DFT results

| formula | space group | case | lab value | functional | remark | result |
|---|---|---|---|---|---|---|
| HfSnSSe₃ | Pm | sheet, layer number N = 1 | - | MS-B86bl | doubtful: the gap is so narrow that the bands may be crossed or inverted | calculated lowest direct bandgap 0.830 eV |
| Pt₃Pd₁₃ | Amm2 | - | - | DFT-PBEsol | - | D(E) averaged from about 0.4 eV below to about 0.4 eV above E_F 1.648 states/eV per atom |
| LuSeO₃F | P2₁/m | - | - | DFT-PBEsol | - | mean atomic volume 16 Å³ per atom |
| (101)-oriented scheelite-type yttrium vanadate surface | - | film thickness 4.6 Å | - | N12 | - | CBM depth below vacuum 3.4 eV |
| TlCoBiCl₆ | P312 | chlorine-site oxygen, 1/18 substitution | - | DFT-r2SCAN | doubtful | calculated max. energy gap near E_F 0.790 eV |
| Cu₃Sn | P6₃/mmc | - | Cu3Sn (phase not stated): band gap = 0 eV (a metal, no gap) | DFT-HSE06 | - | calculated bandgap 0.0 eV |
| (100)-oriented Hf₂Ti₄In₃ surface | C2/m | film thickness 20.7 Å | - | DFT-HSE06 | - | D(E) averaged from about 0.2 eV below to about 0.2 eV above E_F 0.543 states/eV per atom |
| Zn2SeTe | I-42d | (110) surface, 6.2 Å film | - | DFT-r2SCAN | - | CBM depth below vacuum 3.6 eV |
| (100)-oriented HfCoSi surface | P4/nmm | film thickness 7.4 Å | - | SevenNet-l3i5 (machine-learned potential) | - | E_surf 2.1 J m-2 |
| Sc₂Ti₂Sn₂O | I4/mmm | oxygen-site chlorine, 1/5 substitution | - | r²SCAN+rVV10+SOC | - | D(E) averaged from about 0.4 eV below to about 0.4 eV above E_F 0.795 states/eV per atom |
| (010)-oriented Mo₂AsS₂ surface | P2₁/m | film thickness 7.9 Å | - | DFT-HSE06 | doubtful: it includes the strain energy of another functional's geometry | E_surf 1.2 J m-2 |
| (112̄0)-oriented ScZrCu₄Ga₂ surface | P6̄m2 | film thickness 8.3 Å | - | DFT (LDA) | - | D(E) averaged from about 0.2 eV below to about 0.2 eV above E_F 0.811 states/eV per atom |
| Ti₂W₂CoPt₃Si₈ | C2/m | - | - | DFT-PBEsol | - | D(E) averaged from about 0.4 eV below to about 0.4 eV above E_F 0.465 states/eV per atom |
| Mn₂Ni₄Zn₃ | C2/m | - | - | MACE-MPA-0 (machine-learned potential) | - | formation enthalpy -0.2 eV atom⁻¹ |
| Ta2Re5 | C2/m | - | - | vdW-DF-cx | doubtful: it includes the strain energy of another functional's geometry | formation enthalpy -0.1 eV atom⁻¹ |
| (110)-oriented YRhSb surface | F4̄3m | film thickness 4.6 Å | - | DFT-PBEsol | - | E_surf 1.1 J m-2 |
| La2Ni2Ga | Cmmm | (100) surface, 5.9 Å film | - | DFT-r2SCAN | - | electron work function 3.3 eV |
| In₅Ga₂AsSb₆ | Cm | neutral gallium vacancy (next to 4 Sb), 42-atom simulation cell | - | DFT-r2SCAN | - | average outward displacement of the defect's nearest neighbors -0.172 Å; displacement d_max of the most displaced host atom 0.366 Å |
| ordered Ta₀.₅Nb₀.₅W₀.₅Mo₀.₅ | Cmm2 | neutral niobium vacancy, 36-atom supercell, elemental reference states | - | PET-OMat-S (machine-learned potential) | - | ΔE_f 3.5 eV |
| LiTiP2O7 | P21 | neutral Ti vacancy, 44-atom cell, from the pure elements | - | DFT-PBEsol | doubtful: a label or description may not fit the structure that was computed | ΔE_f 3.1 eV |
| (010)-oriented WIrO₄ surface | Cmmm | film thickness 10.0 Å | - | DFT-PBEsol | - | electron work function 4.8 eV |
| Cd2Zn3Se2Te3 | Cm | (010) surface, 4.3 Å film | - | N12-SX | - | calculated lowest direct bandgap 3.025 eV |
| Y₃Ir₇Ni₂ | C2/m | - | - | DFT-r2SCAN | - | D(E) averaged from about 0.4 eV below to about 0.4 eV above E_F 0.766 states/eV per atom |
| ordered Hf₀.₅Zr₀.₅SSe | P2₁/m | sheet, layer number N = 1 | - | rVV10 | - | CBM depth below vacuum 5.2 eV |
| Y₂Pt₅Si₂ | P4/mmm | yttrium-site titanium (12-fold site), 1/8 substitution | - | DFT-r2SCAN | - | lattice parameter along the a axis 4.121 Å; c lattice constant 8.942 Å; mean dopant–neighbour distance over the 12 closest atoms 2.841 Å; relative change in volume per atom -1.552 % |
| zinc-blende ZnSe | F-43m | Ru substituting for Zn, 1 in 16 | - | OFR2 | doubtful: a missing or small moment may come from starting with too little spin, or none | total spin moment per cell 2 Bohr magnetons; largest single-site spin moment (m_max) 1.367 Bohr magnetons |
| CaSc₂In₃ | P4/mmm | - | - | r²SCAN+D3(BJ)-ATM | doubtful: it includes the strain energy of another functional's geometry | formation enthalpy -0.5 eV atom⁻¹ |
| Zr4TiN5 | I4/m | (110) surface, 5.0 Å film | - | DFT-PBEsol | - | electron work function 2.6 eV |
| LaRhSi₂ | C2/c | lanthanum-site potassium, 1/8 substitution | - | DFT-r2SCAN | - | D(E) averaged from about 0.4 eV below to about 0.4 eV above E_F 0.495 states/eV per atom |
| (110)-oriented La₅CS₄ surface | I4/m | film thickness 12.9 Å | - | r²SCAN+SOC | - | electron work function 2.2 eV |
| BaLa2Co | P-3m1 | - | - | DFT-HSE06 | - | C33 31.82 GPa; C44 5.77 GPa; Hill-averaged Poisson ratio 0.319; polycrystalline longitudinal sound velocity 2.519 km/s; v_t (polycrystal) 1.300 km/s; θ_D from the mean sound velocity 129.5 K |
| CaIrNiP2 | I-4m2 | (100) surface, 7.9 Å film | - | DFT-HSE06 | - | calculated bandgap 0.0 eV |